DFT results

We ran MACE-MPA-0 (machine-learned potential) on Ti_Nb in As1 Nb1 (I4_1md) (1 in 18) and found that its substitution energy E_sub is -0.4 eV.
We ran BLYP on Cr substituting for Ir in IrO2 (P42/mnm) (1 in 8) (remark: doubtful: it includes the strain energy of another functional's geometry) and found that its substitution energy E_sub is -3.4 eV.
When N_O (7-fold site) in Cs2 O8 Rb1 Ta1 (I-42m) (1 in 16) is calculated with r2SCAN+D3(BJ)-ATM (remark: doubtful: it includes the strain energy of another functional's geometry), the substitution energy E_sub is 2.7 eV.
When Ge_C in As2 C1 Sc2 Sr2 (P-6m2) (1 in 4) is calculated with SCAN (remark: doubtful: it includes the strain energy of another functional's geometry), the substitution energy E_sub is -1.6 eV.